Relaxed structures from a DFT study of interstitial Zn at the As core of the Frank partial of vacancy type in GaAs (F-43m)

They can include metastable forms and reference structures, such as a clean host or a free molecule. Learned potentials proposed many of the starting structures, and made any amorphous part.

The defect in the dipole's cell (As308Ga308Zn, charge +1), relaxed in r2SCAN:
617
Lattice="21.3215 -21.2769 -1.8854 20.0624 21.2769 1.9412 0 0 16.0337" pbc="T T T"
As 23.968 -11.877 0.049
Ga 26.286 -11.043 0.027
As 26.29 -8.585 0.032
Ga 28.537 -7.618 0.006
As 33.068 -7.455 0.035
Ga 7.857 -6.646 0.05
As 28.511 -5.208 0.022
As 14.837 -4.948 0.05
Ga 24.01 -4.545 0.04
As 7.896 -4.178 0.048
Ga 30.555 -3.884 0.035
Ga 3.352 -2.954 0.03
As 24.108 -2.111 0.036
Ga 29.543 -1.697 0.047
Ga 26.37 -1.222 0.025
As 3.5 -0.47 0.03
As 37.706 -0.357 0.049
As 19.102 -18.344 0.092
Ga 21.488 -17.581 0.093
As 21.58 -15.119 0.072
Ga 23.937 -14.34 0.058
Ga 16.946 -14.102 0.078
As 17 -11.636 0.071
Ga 19.347 -10.95 0.065
Ga 12.43 -10.394 0.07
As 19.379 -8.5 0.063
As 12.44 -7.936 0.077
Ga 21.701 -7.756 0.053
Ga 14.811 -7.384 0.057
Ga 35.273 -6.262 0.053
As 21.709 -5.31 0.053
Ga 17.188 -4.325 0.064
As 35.279 -3.736 0.051
Ga 10.258 -3.647 0.134
Ga 37.637 -2.852 0.056
As 17.235 -1.905 0.074
Ga 19.556 -1.17 0.056
Ga 8.286 0.247 0.098
Ga 14.993 2.14 0.228
Ga 12.745 -0.586 0.262
As 10.35 -1.19 0.565
As 12.648 1.778 0.874
Ga 9.469 7.568 1.787
As 7.352 6.19 1.942
As 14.094 7.66 1.925
As 9.53 10.027 1.875
Ga 11.682 11.332 1.913
Ga 27.452 -14.286 2.037
As 27.47 -11.785 2.041
Ga 29.683 -10.625 2.014
As 29.758 -8.161 2.031
Ga 25.15 -7.769 2.038
Ga 31.89 -6.788 2.043
As 25.151 -5.318 2.041
Ga 27.409 -4.389 2.025
As 31.886 -4.273 2.042
As 4.482 -3.84 2.04
Ga 6.861 -3.164 2.042
Ga 34.055 -2.935 2.048
As 27.734 -1.958 2.03
Ga 22.998 -1.248 2.042
As 34.064 -0.308 2.041
Ga 38.949 0.453 2.048
Ga 31.877 0.991 2.033
As 22.996 1.18 2.044
Ga 25.303 1.955 2.032
As 4.95 2.823 2.016
As 32.156 3.475 2.024
Ga 7.361 3.617 2.025
Ga 34.541 4.029 2.025
As 25.306 4.363 2.023
As 18.546 4.528 2.044
Ga 27.652 4.93 2.023
Ga 20.833 5.308 2.026
As 34.651 6.516 2.014
As 27.726 7.364 2.006
As 20.848 7.746 1.993
Ga 30.107 7.867 2.01
Ga 23.162 8.483 1.996
Ga 16.34 8.588 1.963
As 30.124 10.325 2.001
As 23.186 10.925 1.982
As 16.307 11.029 1.951
Ga 25.525 11.605 1.99
Ga 18.613 11.869 1.965
As 25.555 14.051 1.983
As 18.636 14.324 1.955
Ga 20.976 15.107 1.966
As 21.043 17.566 1.958
As 22.667 -18.405 2.106
Ga 17.934 -17.492 2.094
As 25.111 -15.143 2.07
As 18.061 -15.014 2.08
Ga 20.421 -14.279 2.077
As 20.478 -11.816 2.067
As 13.545 -11.333 2.066
Ga 22.814 -11.047 2.055
Ga 15.9 -10.716 2.073
As 22.841 -8.589 2.053
As 15.921 -8.264 2.072
As 8.964 -7.57 2.059
Ga 18.271 -7.623 2.067
Ga 11.332 -7.02 2.094
As 18.294 -5.185 2.068
As 11.366 -4.567 2.134
Ga 20.61 -4.453 2.058
Ga 13.759 -4.131 2.081
As 20.688 -2.016 2.054
As 13.811 -1.737 2.143
Ga 16.158 -1.082 2.111
As 7.038 -0.639 2.073
Ga 4.73 0.326 2.053
As 16.279 1.315 2.104
Ga 18.539 2.099 2.068
Ga 14.002 5.266 2.127
As 11.576 4.749 2.536
As 12.755 1.507 3.388
As 10.85 6.885 3.661
Ga 12.897 8.282 3.906
As 12.89 10.715 3.925
As 15.146 14.251 3.945
As 17.5 17.599 3.949
As 19.967 20.878 3.942
Ga 26.27 -11.038 4.045
As 26.279 -8.579 4.048
Ga 28.511 -7.584 4.027
As 33.072 -7.467 4.045
As 28.495 -5.185 4.039
Ga 24.016 -4.547 4.047
Ga 30.554 -3.884 4.043
Ga 3.334 -2.96 4.035
As 24.113 -2.113 4.045
Ga 29.543 -1.698 4.032
Ga 26.375 -1.227 4.044
As 3.448 -0.475 4.023
As 37.702 -0.355 4.05
Ga 1.125 0.4 4.008
As 30.539 0.496 4.042
Ga 35.356 0.513 4.035
As 26.407 1.153 4.044
Ga 15.052 2.113 4.034
As 8.551 2.611 4.041
As 35.615 3.044 4.033
Ga 3.736 3.658 3.998
As 28.739 4.118 4.046
As 21.921 4.455 4.038
Ga 31.128 4.479 4.041
Ga 24.227 5.195 4.043
Ga 17.438 5.35 4.046
As 31.212 6.938 4.019
Ga 33.577 7.481 4.018
As 24.274 7.625 4.001
As 17.441 7.782 3.987
Ga 26.613 8.277 3.989
Ga 19.737 8.588 3.998
As 26.64 10.71 3.988
As 19.747 11.035 3.976
Ga 29.015 11.249 4.003
Ga 15.13 11.774 3.953
Ga 22.072 11.797 3.984
As 22.112 14.252 3.974
Ga 24.464 14.966 3.988
Ga 17.465 15.13 3.957
Ga 19.868 18.401 3.956
As 19.097 -18.344 4.104
Ga 21.483 -17.58 4.108
As 21.574 -15.117 4.086
Ga 23.929 -14.338 4.075
Ga 16.945 -14.11 4.083
As 23.957 -11.874 4.064
As 17.002 -11.644 4.073
Ga 19.349 -10.954 4.072
Ga 12.446 -10.416 4.071
As 19.382 -8.503 4.068
As 12.465 -7.97 4.069
Ga 21.705 -7.758 4.058
Ga 14.826 -7.381 4.093
Ga 7.859 -6.634 4.059
Ga 35.273 -6.263 4.058
As 21.715 -5.313 4.058
As 14.857 -4.946 4.109
Ga 17.207 -4.332 4.086
As 7.9 -4.161 4.059
As 35.277 -3.737 4.05
Ga 37.633 -2.851 4.062
As 17.292 -1.914 4.094
Ga 19.595 -1.166 4.067
Ga 12.714 -0.78 4.137
Ga 8.226 0.109 4.141
As 19.577 1.265 4.096
Ga 21.873 2.021 4.051
As 15.177 4.507 4.088
Ga 10.272 -3.65 4.182
Ga 11.027 3.094 4.248
As 10.35 -1.226 4.801
Ga 28.621 1.827 4.804
Ga 9.555 7.326 5.784
As 9.596 9.875 5.831
As 7.344 6.146 5.899
As 13.995 7.527 5.939
Ga 11.682 11.31 5.926
Ga 27.487 -14.309 6.043
As 27.485 -11.803 6.035
Ga 29.713 -10.669 5.955
As 29.771 -8.19 6.004
Ga 31.888 -6.785 6.041
Ga 27.405 -4.381 6.047
As 31.887 -4.268 6.049
As 4.464 -3.848 6.041
As 27.747 -1.953 6.048
Ga 4.648 0.341 6.029
Ga 31.938 0.87 6.043
Ga 25.233 1.915 6.039
As 4.943 2.823 5.998
As 32.154 3.411 6.033
Ga 7.37 3.597 6.013
Ga 34.528 4.018 6.035
As 25.347 4.344 6.028
Ga 27.677 5.062 6.027
Ga 20.814 5.295 6.042
As 34.65 6.506 6.024
As 27.712 7.46 6.013
As 20.86 7.737 5.999
Ga 30.109 7.882 6.018
Ga 16.251 8.518 5.98
Ga 23.171 8.484 6.003
As 30.134 10.334 6.009
As 23.188 10.925 5.99
As 16.281 10.98 5.963
Ga 25.532 11.588 5.998
Ga 18.589 11.844 5.976
As 25.561 14.04 5.992
As 18.621 14.305 5.965
Ga 20.962 15.095 5.974
As 21.028 17.557 5.966
As 22.68 -18.405 6.112
Ga 17.931 -17.49 6.105
As 25.13 -15.145 6.073
As 18.056 -15.01 6.093
Ga 20.416 -14.277 6.089
As 20.474 -11.813 6.08
As 13.545 -11.338 6.082
Ga 22.808 -11.043 6.069
Ga 15.905 -10.741 6.082
As 22.837 -8.585 6.067
As 15.936 -8.298 6.08
Ga 25.145 -7.764 6.053
As 8.973 -7.572 6.062
Ga 18.279 -7.637 6.078
Ga 11.361 -7.099 6.081
As 25.148 -5.313 6.056
As 18.308 -5.203 6.081
As 11.416 -4.67 6.085
Ga 20.619 -4.464 6.067
Ga 13.751 -4.01 6.103
Ga 6.833 -3.167 6.061
Ga 34.071 -2.949 6.056
As 20.696 -2.031 6.07
As 13.863 -1.563 6.141
Ga 23 -1.259 6.055
Ga 16.216 -1.031 6.091
As 6.909 -0.637 6.076
As 34.128 -0.337 6.051
Ga 38.936 0.453 6.062
As 22.956 1.168 6.051
As 16.069 1.37 6.137
Ga 18.401 2.111 6.081
As 18.514 4.537 6.07
Ga 13.899 5.078 6.072
As 12.107 3.438 6.38
As 10.38 -1.189 7.343
Ga 28.618 1.831 7.277
As 10.703 6.863 7.841
Ga 12.828 8.202 7.935
As 12.872 10.664 7.935
Ga 26.285 -11.043 8.045
Ga 28.536 -7.618 8.024
As 28.509 -5.208 8.04
As 7.914 -4.168 8.048
Ga 10.281 -3.623 7.978
Ga 3.337 -2.956 8.041
Ga 26.372 -1.223 8.046
As 3.451 -0.471 8.039
Ga 8.316 0.205 7.95
Ga 1.128 0.401 8.025
As 30.536 0.499 8.042
As 26.405 1.157 8.036
As 8.581 2.821 8.04
As 35.614 3.044 8.043
Ga 3.758 3.656 8.002
As 28.737 4.126 8.015
As 21.929 4.453 8.04
Ga 31.127 4.478 8.022
Ga 24.232 5.194 8.015
As 31.212 6.936 8.02
Ga 33.577 7.479 8.027
As 24.272 7.624 8.013
As 17.449 7.782 7.981
Ga 26.612 8.275 8.034
Ga 19.743 8.586 7.992
As 26.64 10.708 8.013
As 19.748 11.033 7.981
Ga 29.013 11.248 8.011
Ga 15.108 11.757 7.957
Ga 22.072 11.795 7.99
As 15.137 14.242 7.953
As 22.108 14.248 7.98
Ga 24.457 14.96 7.987
Ga 17.457 15.126 7.964
As 17.493 17.597 7.957
Ga 19.861 18.401 7.966
As 19.957 20.879 7.958
As 19.102 -18.344 8.11
Ga 21.489 -17.581 8.112
As 21.58 -15.118 8.091
Ga 23.937 -14.34 8.078
Ga 16.946 -14.104 8.099
As 23.967 -11.876 8.068
As 17.001 -11.639 8.094
Ga 19.347 -10.951 8.087
Ga 12.437 -10.423 8.091
As 26.289 -8.584 8.05
As 19.381 -8.501 8.088
As 12.46 -7.976 8.093
Ga 21.702 -7.756 8.074
As 33.067 -7.455 8.052
Ga 14.825 -7.399 8.073
Ga 7.866 -6.638 8.061
Ga 35.272 -6.262 8.07
As 21.711 -5.311 8.077
As 14.863 -4.969 8.071
Ga 24.011 -4.545 8.062
Ga 17.207 -4.334 8.081
Ga 30.554 -3.885 8.053
As 35.277 -3.736 8.069
Ga 37.634 -2.851 8.075
As 24.111 -2.111 8.063
As 17.285 -1.916 8.089
Ga 29.543 -1.697 8.062
Ga 19.59 -1.172 8.077
Ga 12.707 -0.586 8.102
As 37.703 -0.356 8.073
Ga 35.357 0.513 8.067
As 19.582 1.259 8.053
Ga 21.876 2.019 8.055
As 15.117 4.524 8.116
Ga 17.392 5.353 8.078
Ga 14.967 2.119 8.233
Ga 10.727 4.357 8.156
As 12.613 1.745 8.884
Ga 9.469 7.569 9.799
As 7.353 6.19 9.95
As 14.094 7.659 9.939
As 9.53 10.028 9.891
Ga 11.682 11.331 9.93
Ga 29.684 -10.625 10.03
As 29.759 -8.162 10.048
As 11.354 -4.549 10.033
Ga 27.409 -4.389 10.045
As 4.486 -3.838 10.043
Ga 6.867 -3.165 10.039
As 13.792 -1.731 10.024
As 7.059 -0.642 9.971
Ga 4.746 0.326 10.005
As 4.955 2.823 10.02
As 32.156 3.475 10.043
Ga 7.366 3.619 10.02
Ga 34.541 4.028 10.046
As 25.305 4.362 10.04
Ga 27.65 4.927 10.039
Ga 20.832 5.308 10.041
As 34.651 6.514 10.038
As 27.725 7.361 10.023
As 20.848 7.746 10.009
Ga 30.105 7.862 10.026
Ga 23.162 8.484 10.013
Ga 16.339 8.587 9.978
As 30.125 10.319 10.017
As 23.187 10.926 9.999
As 16.306 11.027 9.967
Ga 25.527 11.607 10.005
Ga 18.611 11.867 9.981
As 25.562 14.054 9.994
As 18.632 14.322 9.972
Ga 20.971 15.104 9.981
As 21.032 17.563 9.973
As 22.678 -18.408 10.121
Ga 17.936 -17.493 10.113
As 25.116 -15.15 10.086
As 18.062 -15.014 10.101
Ga 20.422 -14.28 10.097
Ga 27.456 -14.291 10.051
As 20.479 -11.817 10.088
As 27.472 -11.789 10.057
As 13.544 -11.331 10.099
Ga 22.814 -11.048 10.075
Ga 15.899 -10.715 10.096
As 22.842 -8.59 10.074
As 15.92 -8.263 10.099
Ga 25.15 -7.77 10.058
As 8.962 -7.57 10.069
Ga 18.269 -7.621 10.09
Ga 11.327 -7.006 10.059
Ga 31.89 -6.788 10.06
As 25.152 -5.319 10.062
As 18.291 -5.184 10.098
Ga 20.608 -4.452 10.082
As 31.887 -4.273 10.059
Ga 13.75 -4.125 10.074
Ga 34.055 -2.935 10.066
As 20.685 -2.016 10.089
As 27.734 -1.958 10.052
Ga 22.996 -1.248 10.069
Ga 16.143 -1.079 10.075
As 34.064 -0.307 10.061
Ga 38.95 0.453 10.074
Ga 31.876 0.991 10.051
As 22.995 1.179 10.062
As 16.275 1.317 10.105
Ga 25.302 1.954 10.05
Ga 18.537 2.099 10.076
As 18.545 4.528 10.059
Ga 13.999 5.265 10.142
As 11.573 4.751 10.548
As 12.788 1.535 11.395
As 10.849 6.885 11.676
Ga 12.897 8.28 11.922
As 12.891 10.713 11.941
Ga 28.512 -7.585 12.045
Ga 3.356 -2.955 12.047
Ga 29.543 -1.698 12.049
As 10.334 -1.218 11.953
Ga 12.753 -0.777 12.007
As 3.516 -0.473 12.031
Ga 8.192 0.149 12.016
Ga 1.169 0.395 12.025
Ga 15.074 2.133 12.042
As 8.551 2.634 12.042
Ga 3.747 3.649 12.012
As 31.211 6.939 12.037
Ga 33.576 7.483 12.043
As 24.273 7.624 12.018
As 17.444 7.788 12.003
Ga 26.613 8.277 12.005
Ga 19.74 8.592 12.015
As 26.64 10.71 12.003
As 19.748 11.038 11.992
Ga 29.015 11.25 12.016
Ga 15.131 11.773 11.969
Ga 22.074 11.799 12
As 15.147 14.25 11.962
As 22.114 14.254 11.988
Ga 24.466 14.967 11.997
Ga 17.465 15.131 11.974
As 17.501 17.599 11.967
Ga 19.87 18.401 11.976
As 19.969 20.878 11.974
As 19.105 -18.345 12.121
Ga 21.492 -17.585 12.124
As 21.579 -15.121 12.103
Ga 23.934 -14.343 12.091
Ga 16.945 -14.108 12.102
As 23.96 -11.879 12.081
As 17.001 -11.642 12.095
Ga 19.348 -10.952 12.091
Ga 26.273 -11.042 12.062
Ga 12.435 -10.377 12.09
As 26.282 -8.582 12.065
As 19.38 -8.502 12.09
As 12.438 -7.917 12.082
Ga 21.704 -7.758 12.078
As 33.074 -7.468 12.062
Ga 14.808 -7.361 12.108
Ga 7.849 -6.645 12.071
Ga 35.274 -6.263 12.076
As 21.712 -5.312 12.08
As 28.497 -5.186 12.057
As 14.824 -4.921 12.126
Ga 24.014 -4.547 12.067
Ga 17.181 -4.319 12.102
As 7.881 -4.175 12.063
Ga 30.555 -3.884 12.061
Ga 10.249 -3.671 12.058
As 35.279 -3.737 12.068
Ga 37.636 -2.851 12.081
As 24.11 -2.113 12.07
As 17.226 -1.899 12.107
Ga 19.549 -1.164 12.087
Ga 26.373 -1.228 12.065
As 37.704 -0.355 12.072
As 30.537 0.496 12.06
Ga 35.357 0.514 12.056
As 26.406 1.153 12.063
As 19.567 1.266 12.109
Ga 21.866 2.019 12.066
As 35.616 3.044 12.053
As 28.739 4.118 12.063
As 15.185 4.523 12.103
As 21.918 4.453 12.053
Ga 31.127 4.479 12.058
Ga 24.225 5.194 12.059
Ga 17.445 5.358 12.063
Ga 11.036 3.095 12.261
Ga 28.619 1.827 12.822
Ga 9.557 7.326 13.8
As 9.597 9.875 13.848
As 7.348 6.145 13.917
Ga 11.684 11.309 13.943
Ga 29.714 -10.67 13.973
As 29.773 -8.191 14.021
As 4.956 2.815 14.017
Ga 7.37 3.596 14.032
As 25.346 4.345 14.045
Ga 27.676 5.064 14.043
As 34.649 6.508 14.046
As 13.995 7.526 13.956
As 27.712 7.463 14.03
As 20.859 7.736 14.016
Ga 30.11 7.886 14.034
Ga 16.251 8.519 13.997
Ga 23.17 8.483 14.02
As 30.131 10.341 14.026
As 23.186 10.923 14.006
As 16.282 10.982 13.979
Ga 25.53 11.584 14.013
Ga 18.592 11.847 13.992
As 25.554 14.036 14.004
As 18.626 14.309 13.982
Ga 20.969 15.099 13.99
As 21.044 17.561 13.981
As 22.688 -18.407 14.131
Ga 17.933 -17.491 14.12
As 25.134 -15.15 14.09
As 18.058 -15.011 14.108
Ga 20.418 -14.279 14.104
Ga 27.49 -14.313 14.063
As 20.476 -11.815 14.096
As 27.487 -11.806 14.053
As 13.537 -11.317 14.096
Ga 22.81 -11.045 14.085
Ga 15.899 -10.728 14.097
As 22.839 -8.587 14.083
As 15.922 -8.282 14.095
Ga 25.147 -7.765 14.069
As 8.967 -7.563 14.08
Ga 18.269 -7.628 14.093
Ga 11.338 -7.015 14.102
Ga 31.889 -6.786 14.058
As 25.15 -5.314 14.072
As 18.289 -5.193 14.096
As 11.344 -4.558 14.109
Ga 20.605 -4.461 14.083
Ga 27.407 -4.381 14.063
As 31.889 -4.269 14.066
Ga 13.705 -3.981 14.122
As 4.486 -3.837 14.06
Ga 6.863 -3.16 14.078
Ga 34.072 -2.95 14.073
As 20.668 -2.027 14.084
As 27.749 -1.953 14.064
Ga 22.98 -1.258 14.07
Ga 16.125 -1.025 14.114
As 7.047 -0.628 14.093
As 34.126 -0.338 14.068
Ga 4.732 0.324 14.053
Ga 38.953 0.452 14.077
Ga 31.936 0.871 14.061
As 22.95 1.169 14.068
Ga 25.229 1.915 14.055
Ga 18.397 2.108 14.098
As 32.154 3.412 14.051
Ga 34.527 4.019 14.054
As 18.514 4.536 14.087
Ga 13.906 5.075 14.092
Ga 20.814 5.294 14.059
As 13.732 -1.525 14.16
As 16.06 1.379 14.155
Zn 10.416 -1.191 14.271
As 12.11 3.433 14.402
Ga 28.617 1.833 15.294
As 10.703 6.867 15.859
Ga 1.161 0.397 16.039
Ga 3.765 3.65 16.022
As 28.737 4.128 16.032
Ga 31.128 4.481 16.038
Ga 24.232 5.195 16.032
As 31.211 6.94 16.037
Ga 33.573 7.493 16.043
As 24.273 7.625 16.03
As 17.454 7.791 15.998
Ga 12.83 8.203 15.954
Ga 19.748 8.593 16.009
As 12.874 10.665 15.953
As 26.641 10.713 16.03
As 19.752 11.039 15.998
Ga 29.015 11.255 16.029
Ga 15.11 11.759 15.975
Ga 22.077 11.8 16.007
As 15.14 14.244 15.97
As 22.115 14.255 15.998
Ga 24.466 14.967 16.005
Ga 17.461 15.128 15.981
As 17.501 17.599 15.973
Ga 19.874 18.401 15.982
As 19.984 20.878 15.972
As 30.534 0.5 16.059
Ga 35.359 0.512 16.08
As 26.404 1.158 16.051
As 19.575 1.26 16.072
Ga 21.872 2.018 16.073
As 8.578 2.838 16.075
As 35.616 3.043 16.058
As 15.131 4.54 16.136
As 21.928 4.452 16.058
Ga 17.404 5.364 16.095
Ga 26.614 8.279 16.051
Ga 10.736 4.364 16.181
